AsNiTa (Pnma) was studied in r²SCAN, where its field gradient Vzz (Ta) equals 4.77 ×10²¹ V/m², its field gradient's asymmetry (Ta) equals 0.71, its quadrupole coupling size (Ta) equals 366 MHz, its highest NQR line (Ta) equals 74.2 MHz, its field gradient Vzz (Ni) equals 1.55 ×10²¹ V/m² and its field gradient's asymmetry (Ni) equals 0.64.